Computed values

HSE06 ΔSCF on r2SCAN+rVV10 geometries gives a surface N atom (bonded to H and Si, and to Si of the adsorbate; 0.2 Å below the adsorbate-free surface's top heavy atom) beside reacted SiF4 (split into F3Si (on N) and F (on Si)) on amorphous Si3N4 with 4.3 NH2 and 4.3 NH per nm² (coverage 0.86 per nm²) (remark: its lab check passed, but had no case like this; one small patch, and a learned potential made the glass; the surface is metastable, as it has a lower form; other products may be lower) a N 1s core-electron binding energy (CEBE) from the adsorbate-free substrate's vacuum level on a scale anchored to one measured line of 402.32 eV and a N 1s chemical shift referenced to the substrate's own N 1s line of 1.25 eV. PBEsol ΔSCF on r2SCAN+rVV10 geometries gives an N atom (in a molecule with no bond to the surface; bonded to 2 C and Si; one of 2 alike) of intact adsorbed SiH(NMe2)3 on (101) surface of α-cristobalite SiO2 with a single-silanol density of 4.9 nm⁻² (surface concentration Γ = 0.61 nm⁻²) (remark: its lab check passed, but had no case like this) a N 1s core-electron binding energy (CEBE) from the adsorbate-free substrate's vacuum level on a scale anchored to one measured line of 403.88 eV.